Relaxed structures from a DFT study of these cases:
- an As vacancy with added H near the interface of Al2O3 on As-terminated GaAs(001)
- an As vacancy near the interface of Al2O3 on As-terminated GaAs(001)

They can include metastable forms and reference structures, such as a clean host or a free molecule. Learned potentials proposed many of the starting structures, and made any amorphous part.

A periodic cell (Al56As55Ga48H5O78), relaxed in r2SCAN:
242
Lattice="11.3358 0 0 0 11.3358 0 -0.0883 -0.3394 31.3893" pbc="T T T"
As 9.577 3.436 0.209
As 3.628 3.533 0.294
As 1.157 6.56 0.314
As 7.522 7.306 0.342
As 0.866 0.407 0.401
H 0.088 5.506 0.551
As 10.32 10.03 0.573
As 4.851 10.153 0.743
As 6.562 0.593 0.927
Ga 8.556 5.315 1.486
Ga 11.183 2.52 1.729
Ga 2.724 5.287 1.731
Ga 5.381 2.688 1.772
Ga 0.049 8.082 1.851
Ga 5.892 8.189 1.909
Ga 2.76 11.026 1.907
Ga 8.575 10.953 2.1
As 7.064 3.978 3.054
As 4.245 6.752 3.096
As 1.342 3.873 3.208
As 9.851 6.704 3.168
As 4.133 1.174 3.305
As 1.448 9.502 3.286
As 9.937 1.152 3.352
As 7.147 9.553 3.477
Ga 5.657 5.343 4.548
Ga 8.419 2.588 4.623
Ga 11.283 5.317 4.607
Ga 2.735 2.55 4.723
Ga 2.876 8.089 4.658
Ga 0.015 10.977 4.685
Ga 5.615 11.056 4.694
Ga 8.556 8.07 4.755
As 4.243 3.958 6.042
As 1.403 6.707 6.048
As 1.389 1.07 6.118
As 7.059 1.135 6.067
As 9.866 3.945 6.068
As 7.044 6.704 6.083
As 4.227 9.581 6.071
As 9.947 9.562 6.102
Ga 5.643 2.542 7.486
Ga 11.285 2.502 7.482
Ga 2.825 5.331 7.488
Ga 8.473 5.332 7.518
Ga 0.028 8.15 7.498
Ga 5.663 8.182 7.48
Ga 2.823 10.993 7.518
Ga 8.494 11.016 7.466
As 4.25 1.1 8.902
As 9.895 1.087 8.91
As 1.394 3.905 8.89
As 7.065 3.925 8.929
As 4.242 6.766 8.886
As 9.908 6.763 8.902
As 1.414 9.57 8.927
As 7.081 9.606 8.892
Ga 2.818 2.5 10.32
Ga 8.497 2.515 10.335
Ga -0.014 5.334 10.307
Ga 5.666 5.381 10.318
Ga 2.833 8.149 10.328
Ga 8.49 8.184 10.322
Ga -0.027 10.987 10.325
Ga 5.686 11.042 10.328
As 1.401 1.072 11.726
As 4.236 3.97 11.705
As 9.879 3.977 11.744
As 1.421 6.716 11.732
As 4.273 9.573 11.699
As 7.106 1.119 11.769
As 7.077 6.778 11.761
As 9.893 9.579 11.751
Ga -0.035 2.528 13.09
Ga 5.719 2.65 13.112
Ga 11.292 8.092 13.123
Ga 2.844 10.953 13.099
Ga 2.852 5.338 13.192
Ga 8.501 5.417 13.241
Ga 5.689 8.224 13.181
Ga 8.505 11.009 13.206
As 4.34 1.119 14.392
As 9.952 1.14 14.536
As 1.439 9.46 14.474
As 1.395 3.907 14.575
As 4.261 6.791 14.629
As 7.101 9.566 14.625
As 7.065 4.013 14.685
As 9.949 6.768 14.668
Ga 2.59 2.125 15.671
Ga 0.115 10.969 15.842
Ga 5.703 11.112 15.912
Ga 8.541 2.486 16.109
Ga 11.228 5.173 16.084
Ga 2.691 8.063 16.098
As 5.48 5.292 16.169
Ga 8.514 8.166 16.179
As 3.739 10.157 17.134
As 9.582 10.207 17.079
As 1.877 0.583 17.372
As 6.987 1.12 17.516
As 10.124 3.588 17.544
Ga 7.021 6.755 17.509
H 5.877 2.189 17.605
As 1.391 6.476 17.566
H 0.334 7.532 17.807
Al 8.594 5.208 18.602
Al 10.025 9.806 19.318
Al 6.944 8.402 19.412
Al 4.219 10.31 19.478
H 5.691 6.156 19.601
O 9.678 6.114 19.684
O 8.057 9.951 19.708
O 10.886 8.33 19.947
O 5.305 0.307 20.108
O 5.17 8.896 20.09
O 2.546 10.374 20.134
O 2.702 1.964 20.245
O 8.197 4.259 20.176
O 2.359 7.602 20.207
Al 7.197 0.054 20.303
O 5.009 6.124 20.334
Al 1.214 9.074 20.344
Al 1.453 0.568 20.419
O 5.444 3.219 20.417
Al 1.56 5.928 20.423
O 0.018 10.649 20.373
O 8.226 1.501 20.584
Al 4.408 1.776 20.581
O 0.239 1.942 20.598
O 0.326 4.618 20.558
O 2.809 4.618 20.649
Al 4.085 7.618 20.64
Al 7.224 3.008 20.802
Al 1.493 3.276 20.879
Al 9.875 4.741 20.885
Al 9.593 7.407 20.912
O 7.764 7.787 20.896
Al 4.5 4.61 21.145
Al 9.969 1.643 21.28
O 9.69 3.239 22.072
O 9.728 6.042 22.146
O 9.628 8.928 22.12
O 1.094 9.057 22.118
O 7.284 10.788 22.098
Al 7.867 9.067 22.16
O 1.763 0.572 22.272
O 1.386 6.334 22.298
Al 10.969 10.117 22.345
O 4.375 1.662 22.351
O 3.846 7.655 22.393
O 10.131 0.369 22.474
O 6.989 2.865 22.591
O 1.494 3.422 22.815
O 4.785 4.509 22.848
Al 2.102 7.852 22.896
Al 3.389 0.338 23.02
O 4.142 10.196 22.978
O 6.648 8.471 23.329
Al 4.902 8.747 23.32
Al 8.561 3.037 23.415
Al 1.363 1.793 23.519
Al 5.444 2.539 23.459
Al 1.315 5.077 23.534
Al 7.515 0.185 23.733
Al 9.523 5.923 23.853
O 8.631 1.505 24.212
O 11.196 10.282 24.155
O 6.004 0.878 24.341
O 8.496 4.492 24.37
Al 10.05 0.359 24.482
O 2.736 1.111 24.485
O -0.026 1.726 24.525
O 11.121 5.389 24.526
O 2.712 5.581 24.538
O 8.774 7.374 24.451
O 8.636 10.349 24.534
Al 4.56 5.015 24.585
O 2.045 8.406 24.588
O 4.975 3.288 24.949
Al 6.647 7.621 24.95
O 4.855 8.168 24.991
O 6.275 5.884 25.069
Al 0.765 9.431 25.335
Al 9.101 8.843 25.366
Al 3.41 8.974 25.81
Al 7.524 4.858 25.86
O 4.236 10.552 25.938
Al 5.593 0.324 25.99
Al 2.839 0.496 26.167
Al -0.025 1.948 26.283
Al 10.834 5.051 26.306
Al 2.661 6.001 26.334
O 7.564 8.461 26.311
O 10.72 8.723 26.286
O 1.912 10.256 26.331
O 4.079 4.995 26.448
O 10.302 0.487 26.475
O 9.041 5.59 26.637
Al 4.724 3.363 26.731
O 10.622 3.429 26.72
O 4.438 1.479 26.819
O 1.662 1.778 26.83
O 6.974 0.018 26.916
O 6.553 3.817 26.979
O 1.06 5.6 26.961
O 3.094 7.641 26.959
Al 7.728 8.346 28.043
Al 11.118 8.69 28.104
Al 10.306 0.336 28.253
O 3.803 3.134 28.411
Al 8.87 5.571 28.421
O 7.456 6.675 28.53
Al 6.923 0.103 28.636
Al 1.615 2.298 28.568
O 9.417 8.602 28.634
Al 4.422 1.373 28.734
O 1.006 7.591 28.693
O 0.192 10.359 28.65
O 11.116 1.813 28.772
Al 6.803 3.531 28.753
Al 2.931 7.668 28.758
O 8.482 3.943 28.92
O 10.529 5.42 28.907
Al 1.01 5.7 28.899
O 5.115 -0.276 28.979
O 6.226 1.885 28.985
O 8.787 0.007 29.099
O 2.63 0.879 29.081
O 2.88 5.861 29.063
O 1.073 3.855 29.201
O 7.109 9.509 29.241
O 4.836 7.755 29.285
Al 10.533 3.54 29.382
O 5.656 4.832 29.412
O 2.922 9.396 29.376
Al 3.888 4.461 29.628
Al 1.738 10.723 29.583
Al 4.74 9.514 29.739
Al 6.106 6.534 29.762
Al 8.806 9.737 29.965
H 6.853 0.411 30.859

A periodic cell (Al56As55Ga48H5O78), relaxed in r2SCAN:
242
Lattice="11.3358 0 0 0 11.3358 0 -0.0883 -0.3394 31.3893" pbc="T T T"
As 9.63 3.443 0.065
As 3.654 3.516 0.262
As 1.162 6.53 0.286
As 7.545 7.285 0.302
As 0.887 0.385 0.384
H 0.094 5.472 0.512
As 10.345 9.999 0.56
As 4.871 10.131 0.738
As 6.583 0.569 0.921
Ga 8.598 5.269 1.405
Ga 11.185 2.507 1.633
Ga 5.404 2.668 1.748
Ga 2.733 5.259 1.703
Ga 0.067 8.054 1.828
Ga 5.921 8.162 1.883
Ga 2.78 11.004 1.889
Ga 8.603 10.926 2.084
As 7.101 3.955 3.009
As 4.269 6.721 3.063
As 9.868 6.665 3.128
As 1.349 3.836 3.164
As 9.967 1.145 3.304
As 4.156 1.152 3.283
As 1.473 9.472 3.262
As 7.173 9.523 3.455
Ga 5.689 5.311 4.509
Ga 8.446 2.561 4.586
Ga 11.307 5.285 4.568
Ga 2.903 8.059 4.629
Ga 0.038 10.959 4.644
Ga 2.751 2.528 4.689
Ga 8.585 8.034 4.723
Ga 5.64 11.028 4.668
As 7.091 1.104 6.037
As 4.273 3.927 6.007
As 9.896 3.913 6.038
As 1.431 6.672 6.016
As 4.256 9.547 6.044
As 1.417 1.039 6.086
As 7.074 6.669 6.053
As 9.978 9.532 6.066
Ga 5.693 8.144 7.449
Ga 8.524 10.98 7.435
Ga -0.02 2.468 7.452
Ga 5.671 2.507 7.454
Ga 2.858 5.299 7.456
Ga 8.505 5.3 7.487
Ga 0.059 8.118 7.463
Ga 2.851 10.96 7.487
As 9.93 1.048 8.88
As 4.282 1.06 8.875
As 1.432 3.868 8.86
As 7.098 3.888 8.896
As 4.274 6.729 8.861
As 9.944 6.728 8.875
As 1.445 9.533 8.899
As 7.116 9.561 8.862
Ga 2.853 2.462 10.293
Ga 8.53 2.474 10.299
Ga 0.027 5.296 10.277
Ga 5.704 5.341 10.288
Ga 2.866 8.115 10.301
Ga 8.527 8.146 10.297
Ga 0.007 10.948 10.299
Ga 5.717 10.99 10.295
As 1.439 1.032 11.702
As 7.147 1.063 11.725
As 4.285 3.921 11.679
As 9.919 3.93 11.709
As 1.458 6.677 11.709
As 7.117 6.732 11.737
As 4.305 9.53 11.684
As 9.927 9.543 11.733
Ga -0.01 2.474 13.065
Ga 5.765 2.576 13.072
Ga -0.006 8.056 13.1
Ga 2.878 10.915 13.085
Ga 2.91 5.306 13.154
Ga 8.548 5.364 13.207
Ga 5.727 8.171 13.16
Ga 8.537 10.974 13.188
As 4.386 1.074 14.384
As 9.992 1.091 14.536
As 1.456 3.853 14.514
As 1.468 9.429 14.457
As 7.13 3.92 14.636
As 4.323 6.727 14.617
As 9.97 6.736 14.642
As 7.119 9.541 14.601
Ga 2.626 2.075 15.648
Ga 0.124 10.906 15.86
Ga 5.72 11.06 15.931
Ga 0.02 5.167 16.001
Ga 8.598 2.439 16.122
As 5.541 5.148 16.106
Ga 2.741 8.038 16.058
Ga 8.517 8.157 16.16
As 9.586 10.148 17.11
As 3.749 10.128 17.153
As 1.901 0.554 17.359
Ga 6.985 6.691 17.408
As 7.054 1.032 17.542
As 10.262 3.543 17.526
As 1.452 6.476 17.522
H 5.96 2.114 17.697
H 0.384 7.535 17.742
Al 9.039 5.538 18.089
Al 9.993 9.869 19.391
Al 4.204 10.306 19.516
Al 6.335 7.445 19.632
O 9.641 6.092 19.658
H 7.571 5.078 19.867
O 10.828 8.347 19.965
O 5.265 0.349 20.099
O 5.038 8.822 20.094
O 8.376 10.184 20.105
O 2.212 7.6 20.23
O 2.525 10.388 20.183
Al 7.216 0.157 20.256
O 2.656 1.988 20.291
O 5.032 6.302 20.372
Al 1.141 9.107 20.393
O 0.017 10.672 20.397
Al 1.415 0.587 20.476
O 5.371 3.279 20.476
O 7.954 4.476 20.544
Al 1.495 5.946 20.545
O 8.156 1.665 20.578
Al 4.363 1.814 20.627
O 0.191 1.971 20.614
O 0.28 4.638 20.593
O 2.774 4.677 20.673
Al 3.909 7.616 20.707
O 7.688 7.775 20.76
Al 1.467 3.3 20.918
Al 9.836 4.783 20.907
Al 9.521 7.445 20.896
Al 7.081 3.039 20.962
Al 4.495 4.787 21.137
Al 9.915 1.674 21.291
Al 7.808 9.247 21.838
O 9.609 3.283 22.062
O 9.706 6.091 22.138
O 7.162 10.938 22.114
O 9.538 8.92 22.152
O 1.004 9.079 22.17
O 1.69 0.621 22.32
O 4.344 1.661 22.396
O 1.314 6.359 22.372
O 3.723 7.748 22.438
Al 10.865 10.129 22.396
O 10.069 0.411 22.494
O 6.909 2.84 22.716
O 4.746 4.823 22.821
O 1.449 3.447 22.853
Al 3.308 0.352 23.033
Al 2.019 7.893 22.969
O 4.111 10.247 23.022
O 6.653 8.54 23.177
Al 4.905 8.796 23.268
Al 8.525 3.054 23.454
Al 1.312 1.83 23.597
Al 5.444 2.331 23.594
Al 1.286 5.092 23.6
Al 7.524 0.174 23.757
Al 9.499 5.948 23.854
O 11.176 10.353 24.19
O 8.602 1.536 24.266
O 6.009 0.817 24.439
O 8.474 4.521 24.372
O 2.709 1.125 24.515
Al 4.558 5.083 24.545
O 8.72 7.383 24.457
Al 10.026 0.413 24.579
O -0.068 1.817 24.633
O 11.072 5.378 24.573
O 2.674 5.625 24.573
O 2.016 8.465 24.642
O 8.648 10.399 24.588
Al 6.705 7.661 24.822
O 4.892 3.317 24.889
O 4.894 8.221 24.939
O 6.269 5.937 25.053
Al 9.089 8.865 25.354
Al 0.747 9.503 25.375
Al 7.489 4.912 25.85
Al 3.443 8.968 25.79
O 4.213 10.55 26.023
Al 5.599 0.273 26.084
Al 2.827 0.521 26.2
O 7.542 8.507 26.273
O 10.704 8.736 26.284
Al -0.039 1.985 26.426
O 4.09 5.017 26.444
Al 10.801 5.099 26.378
Al 2.666 6.015 26.352
O 1.865 10.334 26.381
O 10.277 0.512 26.52
O 9.007 5.624 26.624
Al 4.699 3.376 26.685
O 4.462 1.499 26.83
O 1.696 1.864 26.822
O 10.6 3.482 26.948
O 6.526 3.817 26.932
O 6.999 0.004 26.984
O 1.063 5.624 26.959
O 3.119 7.657 26.953
Al 7.693 8.391 27.999
Al 11.102 8.679 28.102
Al 10.312 0.308 28.293
O 3.735 3.139 28.405
Al 8.841 5.642 28.41
O 7.416 6.719 28.489
Al 1.73 2.36 28.562
O 9.392 8.595 28.617
Al 6.94 0.122 28.699
Al 4.436 1.391 28.748
O 11.187 1.779 28.705
Al 6.792 3.561 28.71
O 1.018 7.614 28.688
Al 2.942 7.692 28.748
O 0.183 10.335 28.666
O 10.523 5.492 28.812
O 8.459 4.002 28.867
Al 1.013 5.733 28.901
O 5.13 -0.248 29.01
O 6.225 1.921 28.993
O 2.885 5.883 29.05
O 2.652 0.875 29.056
Al 10.539 3.549 29.106
O 1.066 3.888 29.148
O 8.8 -0.006 29.153
O 4.831 7.77 29.279
O 7.095 9.511 29.254
O 5.641 4.849 29.37
O 2.937 9.413 29.367
Al 3.884 4.482 29.611
Al 1.745 10.729 29.552
Al 6.097 6.55 29.733
Al 4.753 9.526 29.735
Al 8.795 9.696 29.98
H 6.877 0.396 30.853

A periodic cell (Al56As55Ga48H5O78, charge -2), relaxed in r2SCAN:
242
Lattice="11.3358 0 0 0 11.3358 0 -0.0883 -0.3394 31.3893" pbc="T T T"
As 9.642 3.462 0.068
As 3.655 3.552 0.264
As 1.163 6.551 0.289
As 7.53 7.275 0.322
As 0.878 0.376 0.386
H 0.091 5.489 0.481
As 10.32 9.999 0.547
As 4.86 10.121 0.735
As 6.564 0.566 0.934
Ga 8.575 5.255 1.42
Ga 11.167 2.494 1.648
Ga 2.71 5.259 1.724
Ga 5.378 2.662 1.764
Ga 0.043 8.043 1.839
Ga 5.897 8.144 1.894
Ga 2.761 10.985 1.896
Ga 8.579 10.911 2.094
As 7.081 3.933 3.032
As 9.846 6.647 3.144
As 4.246 6.708 3.093
As 1.327 3.819 3.183
As 4.132 1.133 3.296
As 9.945 1.125 3.321
As 1.449 9.456 3.276
As 7.151 9.501 3.471
Ga 5.661 5.282 4.539
Ga 8.417 2.53 4.618
Ga 11.275 5.259 4.598
Ga 2.723 2.5 4.715
Ga 2.869 8.037 4.661
Ga 8.556 8.003 4.749
Ga 0.012 10.933 4.672
Ga 5.612 10.999 4.695
As 4.245 3.892 6.036
As 1.399 6.641 6.047
As 1.392 1.006 6.117
As 7.061 1.069 6.068
As 9.862 3.883 6.072
As 7.051 6.628 6.081
As 4.226 9.517 6.078
As 9.953 9.496 6.091
Ga 11.281 2.429 7.489
Ga 5.633 2.463 7.499
Ga 2.822 5.258 7.495
Ga 8.463 5.251 7.547
Ga 0.023 8.079 7.513
Ga 5.662 8.093 7.484
Ga 2.817 10.921 7.541
Ga 8.493 10.933 7.474
As 4.25 1.018 8.927
As 9.899 0.999 8.91
As 1.398 3.821 8.892
As 4.247 6.677 8.895
As 9.906 6.683 8.924
As 7.084 9.505 8.891
As 7.052 3.827 8.956
As 1.413 9.485 8.95
Ga -0.013 5.235 10.33
Ga 5.685 10.921 10.343
Ga 2.805 2.416 10.361
Ga 8.489 2.394 10.364
Ga 5.634 5.267 10.363
Ga 2.852 8.062 10.358
Ga 8.481 8.095 10.366
Ga -0.028 10.91 10.361
As 9.886 3.851 11.744
As 1.442 6.609 11.737
As 4.267 9.494 11.741
As 7.123 0.947 11.787
As 1.397 0.983 11.766
As 4.204 3.867 11.773
As 7.057 6.667 11.782
As 9.886 9.504 11.787
Ga 5.687 2.432 13.1
Ga -0.007 8.014 13.105
Ga -0.033 2.437 13.159
Ga 8.496 5.27 13.233
Ga 5.655 8.097 13.223
Ga 2.855 10.894 13.183
Ga 2.768 5.22 13.307
Ga 8.503 10.874 13.345
As 4.305 1.03 14.502
As 1.429 9.384 14.502
As 9.987 1.036 14.637
As 7.079 3.773 14.613
As 9.992 6.651 14.579
As 1.386 3.7 14.682
As 4.242 6.695 14.695
As 7.085 9.362 14.733
Ga 5.229 4.791 15.889
Ga 0.147 10.857 15.949
Ga 5.671 10.965 15.972
Ga 2.96 2.344 16.11
Ga 8.504 2.367 16.138
Ga 11.232 5.089 16.081
Ga 2.676 8.002 16.137
Ga 8.605 7.931 16.212
As 9.6 9.998 17.112
As 3.714 10.061 17.254
As 1.889 0.49 17.419
As 7.054 0.913 17.55
As 3.952 3.934 17.614
As 9.595 3.988 17.586
As 1.287 6.493 17.601
H 0.201 7.574 17.639
H 5.98 1.997 17.734
Al 8.067 5.989 17.735
H 10.446 6.383 19.044
Al 10.055 9.848 19.4
O 9.687 6.253 19.633
Al 4.261 10.331 19.616
O 5.311 0.422 20.044
Al 7.053 6.296 20.036
O 10.989 8.352 20.023
O 8.417 10.166 20.108
Al 7.257 0.197 20.203
O 2.428 7.67 20.25
O 2.573 10.496 20.224
Al 1.446 0.667 20.349
O 2.673 2.084 20.257
O 5.076 9.033 20.421
Al 1.299 9.165 20.403
O 0.047 10.707 20.397
O 8.202 1.744 20.503
Al 4.402 1.879 20.509
O 0.206 2.043 20.512
O 5.458 3.308 20.484
O 0.304 4.735 20.518
Al 1.574 6.044 20.453
O 5.266 6.212 20.538
O 2.81 4.754 20.702
O 7.897 4.772 20.72
Al 4.177 7.615 20.719
Al 9.82 4.825 20.839
Al 7.193 3.194 20.909
Al 1.476 3.38 20.85
O 7.88 7.647 20.9
Al 4.52 4.72 21.145
Al 9.702 7.547 21.053
Al 9.946 1.737 21.215
Al 7.834 9.268 21.756
O 9.653 3.331 22.011
O 9.87 6.11 22.138
O 7.199 10.984 22.063
O 9.616 9.027 22.166
O 1.105 9.15 22.17
O 1.68 0.689 22.257
O 4.357 1.671 22.307
O 1.362 6.435 22.326
Al 10.97 10.243 22.33
O 10.118 0.504 22.458
O 3.849 7.656 22.473
O 6.971 2.87 22.659
O 1.442 3.511 22.793
O 4.764 4.496 22.853
Al 2.131 7.938 22.914
Al 3.308 0.403 22.968
O 6.7 8.611 23.152
Al 4.949 8.865 23.188
O 3.944 10.214 23.156
Al 5.39 2.567 23.441
Al 8.557 3.097 23.398
Al 1.319 1.892 23.521
Al 1.311 5.154 23.526
Al 7.512 0.265 23.697
Al 9.552 5.973 23.832
O 11.216 10.428 24.146
O 8.627 1.597 24.241
O 8.514 4.558 24.342
O 5.995 0.918 24.356
O 8.76 7.412 24.413
Al 10.04 0.471 24.497
O 2.712 1.204 24.462
O 2.724 5.622 24.523
O 8.66 10.474 24.547
O -0.05 1.888 24.579
Al 4.57 5.062 24.551
O 11.122 5.413 24.562
O 2.04 8.442 24.621
Al 6.716 7.713 24.774
O 4.954 3.331 24.946
O 4.952 8.295 24.9
O 6.28 5.965 24.989
Al 9.113 8.926 25.271
Al 0.785 9.53 25.296
Al 3.488 9.031 25.712
Al 7.511 4.948 25.804
Al 5.612 0.371 25.993
O 4.238 10.618 26.01
Al 2.845 0.567 26.134
O 7.586 8.539 26.229
O 10.732 8.788 26.223
Al -0.005 2.039 26.346
Al 2.692 6.082 26.287
O 1.887 10.373 26.31
O 4.1 5.065 26.444
Al 10.842 5.132 26.35
O 10.31 0.587 26.495
O 9.037 5.648 26.599
Al 4.725 3.423 26.705
O 4.47 1.548 26.828
O 1.707 1.886 26.816
O 6.988 0.076 26.937
O 10.655 3.519 26.947
O 6.561 3.896 26.941
O 1.102 5.673 26.933
O 3.163 7.714 26.909
Al 7.737 8.432 27.953
Al 11.14 8.739 28.031
Al 10.347 0.378 28.255
O 3.77 3.186 28.413
Al 8.873 5.674 28.38
O 7.46 6.767 28.483
Al 6.955 0.169 28.647
Al 1.725 2.387 28.555
O 1.044 7.665 28.645
O 9.437 8.648 28.571
O 0.209 10.389 28.631
Al 4.453 1.426 28.722
Al 6.823 3.607 28.706
Al 2.971 7.74 28.7
O 11.212 1.823 28.759
O 10.554 5.534 28.798
O 8.496 4.041 28.869
Al 1.045 5.781 28.863
O 5.159 -0.204 29.022
O 6.25 1.966 28.977
O 8.825 0.058 29.105
O 2.668 0.922 29.071
Al 10.57 3.591 29.104
O 1.099 3.937 29.134
O 2.91 5.941 29.06
O 7.143 9.556 29.209
O 4.865 7.82 29.25
O 2.954 9.455 29.345
O 5.665 4.895 29.368
Al 1.76 10.771 29.538
Al 3.904 4.529 29.612
Al 6.126 6.598 29.713
Al 4.761 9.568 29.721
Al 8.839 9.763 29.914
H 6.873 0.385 30.87

A periodic cell (Al56As55Ga48H5O78, charge -2), relaxed in r2SCAN:
242
Lattice="11.3358 0 0 0 11.3358 0 -0.0883 -0.3394 31.3893" pbc="T T T"
As 9.642 3.444 0.058
As 3.67 3.536 0.246
As 1.179 6.537 0.286
As 7.534 7.26 0.303
As 0.892 0.369 0.383
H 0.109 5.476 0.489
As 10.341 9.986 0.545
As 4.875 10.111 0.731
As 6.582 0.555 0.926
Ga 8.592 5.248 1.411
Ga 11.185 2.49 1.635
Ga 2.735 5.248 1.713
Ga 5.401 2.658 1.75
Ga 0.069 8.036 1.837
Ga 5.919 8.136 1.889
Ga 2.783 10.981 1.891
Ga 8.604 10.903 2.09
As 7.106 3.926 3.022
As 9.871 6.638 3.134
As 4.273 6.697 3.083
As 1.353 3.81 3.171
As 4.16 1.129 3.287
As 9.973 1.119 3.312
As 1.477 9.449 3.27
As 7.178 9.492 3.463
Ga 5.693 5.277 4.534
Ga 8.449 2.526 4.612
Ga 11.308 5.255 4.589
Ga 2.755 2.498 4.708
Ga 2.903 8.031 4.654
Ga 8.59 7.998 4.742
Ga 0.044 10.931 4.666
Ga 5.644 10.996 4.687
As 4.281 3.886 6.03
As 1.435 6.635 6.038
As 1.429 1.001 6.108
As 7.097 1.064 6.06
As 9.902 3.876 6.062
As 7.09 6.621 6.073
As 4.264 9.511 6.069
As 9.989 9.491 6.084
Ga -0.012 2.426 7.485
Ga 5.675 2.459 7.495
Ga 8.508 5.246 7.539
Ga 2.864 5.257 7.49
Ga 0.065 8.076 7.506
Ga 5.708 8.093 7.476
Ga 2.86 10.919 7.534
Ga 8.533 10.93 7.47
As 4.296 1.012 8.921
As 9.944 0.995 8.904
As 1.445 3.818 8.887
As 7.103 3.819 8.947
As 4.301 6.674 8.884
As 9.951 6.681 8.914
As 1.462 9.48 8.941
As 7.126 9.504 8.888
Ga 0.038 5.24 10.321
Ga 2.915 8.066 10.348
Ga 5.733 10.922 10.349
Ga 2.861 2.415 10.356
Ga 8.539 2.387 10.365
Ga 5.696 5.267 10.352
Ga 8.527 8.091 10.361
Ga 0.021 10.904 10.352
As 9.934 3.858 11.733
As 1.513 6.609 11.715
As 7.177 0.941 11.796
As 1.452 0.976 11.752
As 4.279 3.861 11.759
As 7.106 6.669 11.783
As 4.326 9.489 11.751
As 9.936 9.497 11.777
Ga 0.019 2.436 13.13
Ga 5.757 2.439 13.116
Ga 0.063 8.013 13.077
Ga 8.551 5.277 13.234
Ga 5.716 8.093 13.249
Ga 2.912 10.897 13.184
Ga 2.854 5.226 13.277
Ga 8.55 10.848 13.353
As 4.369 1.032 14.503
As 1.473 9.389 14.496
As 10.028 1.044 14.603
As 1.482 3.691 14.618
As 7.14 3.794 14.636
As 10.085 6.641 14.556
As 4.291 6.689 14.713
As 7.165 9.319 14.78
Ga 5.309 4.81 15.945
Ga 0.202 10.902 15.918
Ga 0.021 5.053 16.029
Ga 5.731 10.956 15.969
Ga 3.015 2.367 16.097
Ga 8.574 2.377 16.137
Ga 2.699 7.995 16.142
Ga 8.822 7.948 16.273
As 9.643 10.099 17.093
As 3.725 10.088 17.221
As 1.919 0.535 17.396
As 7.08 0.941 17.548
As 9.867 3.843 17.57
As 4.002 3.918 17.638
As 1.295 6.494 17.595
H 0.187 7.543 17.635
H 5.995 2.018 17.716
Al 8.684 5.987 17.842
Al 10.013 9.867 19.382
O 9.423 6.239 19.647
Al 4.209 10.402 19.564
Al 7.406 6.275 19.87
O 5.268 0.471 20.038
O 10.929 8.361 19.998
O 8.377 10.185 20.096
Al 7.217 0.215 20.169
O 2.329 7.714 20.202
O 2.529 10.532 20.227
O 2.61 2.11 20.293
Al 1.385 0.691 20.355
Al 1.458 6.075 20.359
O 5.018 9.097 20.359
Al 1.22 9.203 20.389
O 0 10.723 20.393
O 8.123 1.765 20.537
Al 4.335 1.895 20.529
O 0.138 2.054 20.518
O 0.21 4.755 20.503
O 5.353 3.343 20.553
O 2.706 4.782 20.636
O 5.193 6.309 20.662
Al 4.033 7.763 20.682
Al 1.383 3.408 20.836
O 7.817 4.733 20.793
Al 9.745 4.858 20.834
O 7.798 7.68 20.917
Al 7.086 3.188 20.967
Al 9.647 7.541 20.999
Al 9.879 1.755 21.23
Al 4.37 4.72 21.155
H 5.575 6.435 21.559
Al 7.795 9.279 21.747
O 9.604 3.338 22.039
O 9.829 6.135 22.134
O 7.156 10.983 22.067
O 9.57 9.031 22.153
O 1.051 9.174 22.161
O 1.603 0.707 22.266
O 4.315 1.656 22.34
O 1.315 6.45 22.294
Al 10.908 10.251 22.333
O 3.77 7.77 22.432
O 10.049 0.508 22.463
O 6.887 2.845 22.721
O 1.397 3.533 22.782
O 4.707 4.914 22.811
Al 2.053 7.949 22.908
Al 3.214 0.397 22.958
O 6.643 8.615 23.163
Al 4.898 8.896 23.225
O 3.924 10.262 23.233
Al 8.508 3.093 23.416
Al 1.272 1.923 23.532
Al 1.261 5.181 23.508
Al 5.422 2.295 23.557
Al 7.534 0.212 23.699
Al 9.506 5.979 23.82
O 11.19 10.447 24.145
O 8.586 1.587 24.26
O 8.474 4.562 24.347
O 6.004 0.805 24.416
O 8.711 7.409 24.422
Al 10.019 0.479 24.529
O 2.667 1.207 24.464
Al 4.529 5.105 24.529
O 2.645 5.642 24.535
O 11.248 1.905 24.601
O 11.074 5.421 24.553
O 1.987 8.448 24.615
O 8.654 10.455 24.569
O 4.885 3.334 24.84
Al 6.676 7.713 24.79
O 4.896 8.28 24.91
O 6.254 5.979 25.031
Al 9.08 8.905 25.294
Al 0.739 9.534 25.294
Al 3.429 9.017 25.724
Al 7.487 4.957 25.812
Al 5.601 0.289 26.064
Al 2.814 0.555 26.133
O 4.202 10.585 26.071
O 7.545 8.542 26.242
O 10.7 8.783 26.228
Al 10.804 5.126 26.334
Al 2.642 6.06 26.294
O 1.851 10.367 26.304
Al -0.029 2.036 26.377
O 4.06 5.039 26.408
O 10.285 0.578 26.502
Al 4.696 3.402 26.639
O 9.015 5.648 26.611
O 4.472 1.539 26.801
O 1.693 1.886 26.809
O 6.52 3.86 26.899
O 1.052 5.666 26.944
O 3.117 7.695 26.909
O 6.994 0.03 26.98
O 10.623 3.521 26.956
Al 7.709 8.43 27.966
Al 11.116 8.727 28.038
Al 10.328 0.362 28.266
O 3.734 3.169 28.385
Al 8.85 5.667 28.395
Al 1.732 2.388 28.546
O 7.435 6.76 28.479
O 9.412 8.639 28.576
O 0.194 10.378 28.631
Al 6.946 0.157 28.69
Al 4.439 1.42 28.715
O 11.203 1.814 28.734
Al 6.785 3.597 28.675
O 1.017 7.655 28.656
Al 2.947 7.727 28.701
O 10.524 5.52 28.837
O 8.45 4.033 28.857
Al 1.014 5.772 28.873
O 5.14 -0.212 29.021
O 6.227 1.957 28.972
O 2.887 5.926 29.038
O 8.817 0.041 29.131
O 2.657 0.908 29.051
Al 10.56 3.581 29.102
O 1.086 3.926 29.133
O 4.843 7.807 29.246
O 7.123 9.544 29.236
O 5.636 4.887 29.334
O 2.939 9.443 29.342
Al 1.748 10.761 29.533
Al 3.88 4.514 29.586
Al 6.103 6.583 29.708
Al 4.747 9.555 29.719
Al 8.825 9.74 29.938
H 6.891 0.377 30.859
